DFT results

crystal	space group	case	method	remark	result
gallium mononitride (GaN)	-	(B_Ga–Al_Ga) defect complex, charge +1, spin 1/2, about Cs symmetry, nucleus: Al with 4 N at 1.88 to 1.89 Å, part of the defect, 1.89 Å from the atom with the most spin	HSE06	the isotropic part lacks core polarization	²⁷Al isotropic hyperfine coupling constant -28.6 MHz; ²⁷Al dipolar hyperfine coupling b (A∥ = a_iso + 2b) 1.12 MHz
OH-terminated α-cristobalite SiO2(101) with 4.9 OH nm⁻² as single silanols	-	reaction O-AlEt2* + H → O-AlEt* + C2H6 (ligand's removal by a hydrogen atom; following O-H* + AlEt3 → O-AlEt2* + C2H6; the grafted Al is bonded to one O and one OH of the surface), 1.63 nm² cell	rev-vdW-DF2//r²SCAN+rVV10	not checked against measurements	energy of adsorption of the unreacted species (exothermic taken as negative) -0.07 eV; energy of the separated products relative to the separated reactants -1.16 eV; energy change on going from infinitely separated reactants to surface-bound products, before any desorb -1.42 eV; energy cost of releasing the product molecule from the surface into the gas phase 0.26 eV
gallium monoarsenide (GaAs)	-	(Si_Ga–C_As) defect complex, charge 0, C3v symmetry, local vibrational mode: the 2nd highest of 4, 2-fold degenerate	PBEsol at r²SCAN's lattice	-	ω_harm (64-site cell, 1 k-point) 524 cm⁻¹
cleavage of Al(CH3)ClI* into Al(CH3)I* and Cl* on the Al/Cu-terminated (101) surface of θ-phase CuAl2	-	-	harmonic transition-state theory on RPBE//rev-vdW-DF2	-	log10(k1/s⁻¹), forward step, T = 200 °C 12.3; log10(k1/s⁻¹), forward step, T = 300 °C 12.4; log10(k1/s⁻¹), forward step, T = 400 °C 12.4; log10 of the reverse rate coefficient in s⁻¹ per surface site at 300 °C, for unit coverages of the reacting species 12.1; log₁₀ of the surface reaction probability per collision from the gas phase at 300 °C -0.1
cubic Sc2O3	Ia-3	N on O's site next to N on O's site, in its lowest form at each charge	HSE06	the supercell may bias an open shell's anisotropy; not checked against measurements	change in charged-state formation energy at EF = VBM, q = +3, hydrostatic ΔV/V = -1.5% 201 meV; change in charged-state formation energy at EF = VBM, q = +3, hydrostatic ΔV/V = +1.5% -206 meV; change in defect formation energy at -2% biaxial strain in the (001) plane, most favorable orientation, charge state +3, Fermi level at the VBM 303 meV; strain-induced shift in formation energy for the lowest-energy defect orientation, uniaxial stress along [110], -1% strain, q = +3, EF = E_VBM 27 meV; strain-induced shift in formation energy for the lowest-energy defect orientation, uniaxial stress along [110], +1% strain, q = +3, EF = E_VBM -34 meV
OH-terminated m-HfO2(-111) (terminal OH: 2.3 nm⁻², bridging OH: 2.3 nm⁻²)	-	Cl atom (in Cl5W; bonded to W; Cl-W 2.28 Å; one of 2 alike) of reacted WCl6 (split into Cl5W (on Hf and O) and Cl (on Hf)), coverage 0.76 per nm²	r²SCAN ΔSCF on r²SCAN+rVV10 geometries	not checked against measurements; other products may be lower	Cl 2p3/2 BE shift, initial-state part (reference: Cl bonded to W in gas-phase WCl6) -0.36 eV
amorphous In-Ga-Zn oxide (In:Ga:Zn = 1:4:1)	-	In atom (bonded to 6 O at 2.12 to 2.30 Å), defect-free, quenched sample 8	r2SCAN	such values missed their lab check, which had only other elements; a learned potential made the glass	C_Q(¹¹⁵In) -200 MHz; quadrupolar asymmetry parameter ηQ 0.33
4H-SiC (P63mc) doped with manganese to 3.0×10²¹ cm⁻³ (6.25% of the carbon sites)	-	periodic array of neutral dopants, site beside 4 Si (hexagonal), at the undoped r2SCAN lattice, site symmetry m, no spin-orbit coupling	r2SCAN	not checked against measurements; another form is close in energy, and other methods may prefer it	computed mean energy of the lowest majority-spin impurity band in the gap above the valence band edge 0.45 eV; computed onset of the lowest majority-spin impurity band in the gap relative to E_VBM 0.12 eV; computed lowest majority-spin in-gap IB top above the VBM 0.73 eV; electron filling of the lowest-lying majority-spin impurity band within the bandgap 100 %; share on Mn of the lowest majority-spin impurity band in the gap 65 %; Mn-neighbor share of the lowest majority-spin in-gap impurity band 12 %
clean rhodium (111) surface	-	ordered monolayer of the carboxylic acid C11H5F17O2 (R-COOH → RCOO* + ½ H2, R = 1H,1H,2H,2H-perfluorodecyl)	rev-vdW-DF2	not checked against measurements; a small difference, which magnifies errors	reaction energy ΔEr per molecule inserted into the monolayer (from 2.30 to 2.68 molecules/nm², negative if downhill) -2.8 eV; reaction energy ΔEr per molecule inserted into the monolayer (from 2.68 to 3.22 molecules/nm², negative if downhill) -0.9 eV
entrance-channel complex of the gas-phase Zr(NH2)3Cl + NH3 → Zr(NH2)4 + HCl protolysis	-	singlet	ωB97M-V//ωB97X-D3(BJ)	not checked against measurements	relative enthalpy at 298 K (vs. separated reactants) -62.7 kJ mol⁻¹
gas-phase dissociative ionization e⁻ + PtCp2 → PtCp⁺ + Cp + 2 e⁻	-	-	PBE0-D3(BJ)//ωB97X-D3(BJ)	not checked against measurements; a ground state's spin is unsure	0 K thermochemical threshold energy 10.50 eV
aqueous Al–Sb cleavage intermediate of AlCl2(H2O)-SbH2 (cluster model for AlSb) with HCl as the attacking reagent	-	3 further explicit waters, etchant at 1 mol/L, its parts already together, direct path with no adduct; at this point: with the bond whole and no new group other than water on the metal	B3LYP-D4/C-PCM	-	distance between the central Al and the leaving Sb 3.146 Å
SiOₓ glass (x = 1.5, simulated as Si44O66)	-	reaction Si-Si + H2 → Si-H + H-Si of one molecule with one Si-Si bond, at one 2.34 Å bond picked as typical, with the attacked Si bonded to 2 O and 2 Si, and the leaving Si to 4 Si at angles of 96°, 97° and 104° to the bond	rev-vdW-DF2 on r²SCAN+rVV10 geometries	barely checked against measurements; the glass is a bond-switching model; other bonds change too; probably about 0.2 eV too low, to judge by coupled cluster on molecules	saddle-point energy (isolated molecule + pristine glass taken as zero) 2.28 eV; barrier to reaction from the molecule's energetically most favourable state beside the bond 1.88 eV
rhombohedrally stacked bilayer MoGe2N4 (AbBcBbA–BcCaCcB)	-	sites lettered from the bottom, anions in capitals	HSE06-D3(BJ) on r²SCAN+rVV10 geometries	not checked against measurements	electrostatic potential difference (vacuum above minus vacuum below) 120.7 mV
amorphous oxide with a metal composition of In:Ga:Zn = 2:1:1	-	O atom (bonded to 2 In and 1 Ga; 2.91 Å from the defect) at an O vacancy (charge 0; the missing O was bonded to 1 In and 2 Ga; nearest metals In at 1.6 Å, Ga at 1.7 Å, Ga at 2.2 Å, Zn at 3.4 Å and Zn at 3.5 Å)	HSE06 on r²SCAN geometries	such values missed their lab check; a learned potential made the glass	¹⁷O C_Q 5.34 MHz
the reaction Mo(C6H6)2* + O* → Mo(C6H6)* + cyclo[CH(O)CHCHCHCHCH]* on Mo(110)	-	-	harmonic transition-state theory on rev-vdW-DF2	this method missed its lab check on barriers; an adsorbate's ring lies on the surface, and has nearly left its metal; the path may rise further; only an estimate, as no saddle converged	log10 of the reverse rate coefficient in s⁻¹ per surface site at 300 °C, for unit coverages of the reacting species -11.0